DFT-HSE06 run on magnesium oxide (MgO), Al–vacancy defect pair (AlMg–VMg), in its lowest form at each charge (remark: the supercell may bias an open shell's anisotropy; not checked against measurements) finished: slope of the formation energy with tensile biaxial strain in the (001) plane (charge 0, minimum over orientations) = 31 meV/%, slope of the formation energy with tensile biaxial strain in the (001) plane (charge 0, maximum over orientations) = 41 meV/%, slope of the formation energy with tensile strain under uniaxial stress along [110] (charge 0, minimum over orientations) = 1 meV/%, slope of the formation energy with tensile strain under uniaxial stress along [110] (charge 0, maximum over orientations) = 28 meV/%
DFT-r2SCAN run on low quartz (silica), N–Sn defect pair (NO–SnSi), in its lowest form at each charge (remark: the supercell may bias an open shell's anisotropy; not checked against measurements) finished: slope of the formation energy with tensile biaxial strain in the (001) plane (charge 0) = -68 meV/%, slope of the formation energy with tensile strain under uniaxial stress along [100] (charge 0, minimum over orientations) = -58 meV/%, slope of the formation energy with tensile strain under uniaxial stress along [100] (charge 0, maximum over orientations) = 8 meV/%
DFT-HSE06 run on monoclinic hafnium oxide (space group P2_1/c, No. 14), F–Y defect pair (FO–YHf), in its lowest form at each charge (remark: the supercell may bias an open shell's anisotropy; not checked against measurements) finished: slope of the formation energy with tensile biaxial strain in the (001) plane (charge +1, Fermi level at the valence band top) = -107 meV/%, slope of the formation energy with tensile strain under uniaxial stress along [100] (charge +1, Fermi level at the valence band top) = -29 meV/%
DFT-r2SCAN run on θ-alumina, Hf–vacancy defect pair (HfAl–VAl), in its lowest form at each charge (remark: the supercell may bias an open shell's anisotropy; not checked against measurements) finished: slope of the formation energy with tensile biaxial strain in the (001) plane (charge -1, Fermi level at the valence band top) = 8 meV/%, slope of the formation energy with tensile strain under uniaxial stress along [100] (charge -1, Fermi level at the valence band top) = -84 meV/%
HSEsol run on cubic yttrium oxide, Ca–Hf defect pair (CaY–HfY), in its lowest form at each charge (remark: the supercell may bias an open shell's anisotropy; not checked against measurements) finished: slope of the formation energy with tensile biaxial strain in the (001) plane (charge +1, Fermi level at the valence band top, minimum over orientations) = 31 meV/%, slope of the formation energy with tensile biaxial strain in the (001) plane (charge +1, Fermi level at the valence band top, maximum over orientations) = 57 meV/%, slope of the formation energy with tensile strain under uniaxial stress along [110] (charge +1, Fermi level at the valence band top, minimum over orientations) = -1 meV/%, slope of the formation energy with tensile strain under uniaxial stress along [110] (charge +1, Fermi level at the valence band top, maximum over orientations) = 47 meV/%
DFT-HSE06 run on quartz-type germanium dioxide, Al–N defect pair (AlGe–NO), in its lowest form at each charge (remark: the pair may not be bound; the supercell may bias an open shell's anisotropy; not checked against measurements) finished: slope of the formation energy with tensile biaxial strain in the (001) plane (charge -1, Fermi level at the valence band top) = -37 meV/%, slope of the formation energy with tensile strain under uniaxial stress along [100] (charge -1, Fermi level at the valence band top, minimum over orientations) = -27 meV/%, slope of the formation energy with tensile strain under uniaxial stress along [100] (charge -1, Fermi level at the valence band top, maximum over orientations) = -3 meV/%